hydroxylated (101) face of α-cristobalite SiO2 with 4.9 OH nm⁻² present as single silanols, band of the Mg-O stretch of OH2 bonded to Mg (one mode per cell) at the reacting site before the step Mg-O-H* + HfCl4 → Mg-O-HfCl3* + HCl (earlier: MgCp2 binds at O-H and loses Cp as CpH, then H2O replaces the grafted group's Cp with OH, releasing CpH), cell area 1.6 nm²; GGA-PBEsol (remark: other bonds also changed, which the equation doesn't show); average length of the bonds undergoing the stretching vibration: 1.995 Å